Computed values

formula; system; theory; remark; potential energy of interaction with the atoms 0.25 Å apart [eV]; potential energy of interaction with the atoms 0.3 Å apart [eV]; potential energy of interaction with the atoms 0.35 Å apart [eV]; potential energy of interaction with the atoms 0.4 Å apart [eV]; potential energy of interaction with the atoms 0.45 Å apart [eV]; potential energy of interaction with the atoms 0.5 Å apart [eV]
isolated V⁰–In⁰ atom pair; lowest state found, E(AB) − E(A) − E(B); scalar-relativistic PBE0; not checked against measurements; 11460.5; 7396.0; 4978.6; 3481.7; 2514.4; 1867.2